At the rev-vdW-DF2 level, a single Mg adatom on bare β-Mo2N(001) shows a nearest-neighbour distance to N at the saddle point for the most facile hop of 2.71 Å, an adatom height at the transition state of the easiest hop, relative to the clean surface's outermost atom of 2.07 Å, a Bader partial charge at the lowest-barrier hop's transition state of 0.69 e and an abs(ms) of the adatom from Hirshfeld partitioning, saddle point of the lowest-barrier hop of 0.00 μ_B.
According to DFT-PBEsol, a single Mo adatom on Rh(111) with a quarter monolayer of N (remark: the added element's arrangement is assumed) has a nearest-neighbour distance to N at the saddle point for the most facile hop of 1.86 Å, an adatom height at the transition state of the easiest hop, relative to the clean surface's outermost atom of 0.78 Å, a Bader partial charge at the lowest-barrier hop's transition state of 0.96 e and an abs(ms) of the adatom from Hirshfeld partitioning, saddle point of the lowest-barrier hop of 0.00 μ_B.
According to r²SCAN+rVV10, a single Os adatom on bare β-Si3N4(0001) (remark: the surface is metastable, as it has a lower form) has a nearest-neighbour distance to N at the saddle point for the most facile hop of 1.85 Å, an adatom height at the transition state of the easiest hop, relative to the clean surface's outermost atom of 1.44 Å, a Bader partial charge at the lowest-barrier hop's transition state of 0.04 e and an abs(ms) of the adatom from Hirshfeld partitioning, saddle point of the lowest-barrier hop of 1.94 μ_B.